Ag2Zn5Ga5 [No. 12] | DFT-r2SCAN | Ga 4p electron count per atom (filled states): 2.5 | barycentre of the filled part of the Ga 4p band referenced to the Fermi energy: -3.98 eV
CaYbInSe4 [No. 62] | r2SCAN+rVV10 | Yb 5d electron count per atom (filled states): 1.9 | Yb 4f electron count per atom (filled states): 13.3 | barycentre of the filled part of the Yb 4f band referenced to the valence band edge Ev: -1.44 eV | In 5s electron count per atom (filled states): 1.0 | barycentre of the filled part of the In 5s band referenced to the valence band edge Ev: -5.64 eV | In 5p electron count per atom (filled states): 1.6
Cr2CoRh [No. 139] | DFT-r2SCAN | Cr 3d electron count per atom (filled states): 5.0 | barycentre of the filled part of the Cr 3d band referenced to the Fermi energy: -1.99 eV | Co 3d electron count per atom (filled states): 7.6 | barycentre of the filled part of the Co 3d band referenced to the Fermi energy: -2.65 eV | Rh 4d electron count per atom (filled states): 8.3 | barycentre of the filled part of the Rh 4d band referenced to the Fermi energy: -2.96 eV
Laves phase U2Fe3Ge [No. 194] | DFT-r2SCAN | U 6d electron count per atom (filled states): 3.1 | barycentre of the filled part of the U 6d band referenced to the Fermi energy: -2.89 eV | U 5f electron count per atom (filled states): 3.0 | barycentre of the filled part of the U 5f band referenced to the Fermi energy: -1.13 eV | Fe 3d electron count per atom (filled states): 6.7 | barycentre of the filled part of the Fe 3d band referenced to the Fermi energy: -2.62 eV
BaIn [No. 139] | DFT-r2SCAN | Ba 5p electron count per atom (filled states): 6.0 | barycentre of the filled part of the Ba 5p band referenced to the Fermi energy: -14.13 eV | In 5s electron count per atom (filled states): 1.5 | barycentre of the filled part of the In 5s band referenced to the Fermi energy: -4.99 eV | In 5p electron count per atom (filled states): 2.7 | barycentre of the filled part of the In 5p band referenced to the Fermi energy: -1.26 eV
Ba2RhAuGe [No. 129] | DFT-r2SCAN | Ge 4s electron count per atom (filled states): 1.6 | barycentre of the filled part of the Ge 4s band referenced to the Fermi energy: -8.89 eV | Ge 4p electron count per atom (filled states): 3.1 | barycentre of the filled part of the Ge 4p band referenced to the Fermi energy: -3.04 eV
La2Co3CuGe4 [No. 115] | DFT-r2SCAN | La 5d electron count per atom (filled states): 2.3 | barycentre of the filled part of the La 5d band referenced to the Fermi energy: -2.69 eV | La 4f electron count per atom (filled states): 0.2 | barycentre of the filled part of the La 4f band referenced to the Fermi energy: -1.88 eV | Co 3d electron count per atom (filled states): 7.8 | barycentre of the filled part of the Co 3d band referenced to the Fermi energy: -2.09 eV
Ni2GaAs [No. 14] | DFT-r2SCAN | As 4s electron count per atom (filled states): 1.7 | barycentre of the filled part of the As 4s band referenced to the Fermi energy: -11.97 eV | As 4p electron count per atom (filled states): 3.6 | barycentre of the filled part of the As 4p band referenced to the Fermi energy: -4.72 eV